Calculated properties

CoPt2In3 [P-3m1] was studied in HSE06, where its calculated band gap equals 0.00 eV.
MgAgZn₂Te₄ [Ama2] was studied in PET-OMat-S (machine-learned potential), where its volume per atom equals 31.4 A^3/atom.
Al₈N₃As₄Sb [P3m1] was studied in MACE-MPA-0 (machine-learned potential) (remark: doubtful: it relaxed to a cell whose proportions differ from the given one's by over 8%), where its ΔEf equals -0.47 eV atom⁻¹.
Within WC, ScNbRuIn [P4mm] (+1.6% uniaxial strain along [100]) is found to have a calculated band gap of 0.00 eV.
Ta8CoPd3 [P4/mmm] was studied in MACE-MPA-0 (machine-learned potential), where its ΔEf equals -0.17 eV atom⁻¹.
Within TASK, Mn₃Cu₃Se₈ [R-3m] (↑↑↓) is found to have a net magnetization of 0.19 μB/atom.
Zr₃HfCN₃ [P4/mmm] was studied in PBEsol, where its volume per atom equals 11.9 A^3/atom.
WC [Fm-3m] (on the lattice of TaC) was studied in PBEsol (remark: without LO-TO splitting), where its highest optical phonon frequency at Γ equals 326 cm⁻¹.
Within PBEsol, Cu₂ZnO₄ [I4₁/a] is found to have a volume per atom of 9.6 A^3/atom.
Ti5Ir3 [Im-3m] was studied in r2SCAN, where its density ρ equals 11.30 g/cm^3, its mean nearest-neighbour distance equals 2.690 Å, its a equals 6.212 Å and its average of the 8 shortest interatomic distances from the Ir site equals 2.690 Å.
Within LDA, CsBiTe₂ [R3m] is found to have an arithmetic mean of the Voigt and Reuss shear moduli of 15.40 GPa, a polycrystalline Young's modulus (Hill) of 39.53 GPa, an elastic stiffness coefficient c11 of 45.87 GPa, an elastic stiffness coefficient c12 of 20.19 GPa and an elastic stiffness coefficient c13 of 22.00 GPa.
MgSn3PbSe5 [Cm] (+0.5% uniaxial strain along [001]) was studied in r2SCAN, where its calculated smallest direct gap equals 0.683 eV.
La₄SnSbTe₂ [P2/m] was studied in r2SCAN+SOC, where its ΔEf equals -1.59 eV atom⁻¹.
Within PBEsol, SrAg₄ [I4/mmm] (under biaxial strain of +1.6% in the (100) plane, other dimensions fixed) is found to have a density of states within about 0.2 eV of the Fermi energy of 0.379 states/eV per atom, an E(ε) − E(0) of 4.843 meV atom⁻¹ and an avg. in-plane stress (+ = tension) of 2.114 GPa.
C₄H₈N₂S₂ [C2/c] was studied in r2SCAN+rVV10, where its a equals 12.02 Å, its b-axis lattice constant equals 4.758 Å, its cell length c equals 10.54 Å, its density ρ equals 1.667 g/cm^3, its mean nearest-neighbour distance equals 1.224 Å and its ∠(a, c) of the conventional cell equals 101.4 deg.
Within r2SCAN, CdWSe₄ [P2/c] is found to have a density of states within about 0.4 eV of the Fermi energy of 0.253 states/eV per atom.
Within PBEsol+DMFT, Ti₃IrCu₂Al₃ [P-62m] (at a pressure of 12 GPa) is found to have a calculated band gap of 0.00 eV.
Nb3Pt2 [I4/mmm] was studied in SOGGA, where its calculated band gap equals 0.00 eV.
Within GLLB-SC, silica [P2₁2₁2₁] is found to have a hole effective mass (harmonic mean over directions) of 1.972 m₀.
Na₃RuF₇ [Cm] (with the lattice vectors of Ag₃RuF₇) was studied in HSE06, where its calculated band gap equals 2.51 eV.
Rb₂ZnCl₂Br₂ [I4/mmm] was studied in DD-r2SCANH, where its calculated band gap equals 5.73 eV.
IrRu₄Ag₃ [P3m1] (with the lattice vectors of IrCo₄Ag₃) was studied in r2SCAN, where its density of states within about 0.2 eV of the Fermi energy equals 0.610 states/eV per atom.
Pd₂Pb [P6₃/mmc] was studied in HSE03, where its density of states within about 0.2 eV of the Fermi energy equals 0.395 states/eV per atom.
Cd₃Se₂Te [P2/m] was studied in PBEsol, where its volume per atom equals 24.0 A^3/atom.
CsICl₆ [R-3] was studied in DD-RSH-CAM, where its absorption edge at α = 10 μm⁻¹ equals 4.523 eV, its optical reflectivity at a wavelength of 589 nm equals 12.03 %, its real part of the complex refractive index at 589 nm equals 2.062, its extinction coefficient k at 589 nm equals 0.000, its real part of the complex refractive index at 193 nm equals 2.925 and its extinction coefficient k at 193 nm equals 0.817.
WAl₅ [R32] (-2% biaxial strain parallel to (10-10)) was studied in r2SCAN, where its density of states within about 0.2 eV of the Fermi energy equals 0.237 states/eV per atom, its E(ε) − E(0) equals 11.75 meV atom⁻¹ and its avg. in-plane stress (+ = tension) equals -6.330 GPa.
Experiment gives Cu2CdGeSe4 (stannite, I-42m) a density of 5.707 g/cm³ (300 K, X-ray). Cu2CdGeSe4 [Fmm2] was studied in r2SCAN, where its a equals 8.169 Å, its b-axis lattice constant equals 8.172 Å, its cell length c equals 11.08 Å, its density ρ equals 5.639 g/cm^3 and its mean nearest-neighbour distance equals 2.439 Å.
Within MACE-MPA-0 (machine-learned potential), Nb₃TaMo₄ [P4/mmm] is found to have an arithmetic mean of the Voigt and Reuss shear moduli of 73.72 GPa, a polycrystalline Young's modulus (Hill) of 202.0 GPa, an elastic stiffness coefficient c11 of 470.4 GPa, an elastic stiffness coefficient c12 of 152.6 GPa, an elastic stiffness coefficient c13 of 153.9 GPa and an elastic stiffness coefficient c33 of 472.8 GPa.
Within rSCAN, ScTaO4 [Cmmm] is found to have a frequency of the lowest Γ-point optical mode (negative values denote imaginary frequencies) of 35.90 cm⁻¹.
Li₂MgBr₄ [Cmmm] was studied in PET-OMat-S (machine-learned potential), where its volume per atom equals 24.3 A^3/atom.
Au₃TaTe₄ [P-42m] (under biaxial strain of +2% in the (001) plane, other dimensions fixed) was studied in r2SCAN, where its mean nearest-neighbour distance equals 2.725 Å, its minimum distance from Ta to its nearest neighbors equals 2.660 Å and its maximum first-shell Ta–neighbour separation r_max equals 3.038 Å.
Within PET-OMat-S (machine-learned potential), LiMgCu₁₂Al₂ [Imm2] (under biaxial strain of +1.6% in the (010) plane, other dimensions fixed) is found to have an E(ε) − E(0) of 5.144 meV atom⁻¹ and an avg. in-plane stress (+ = tension) of 4.018 GPa.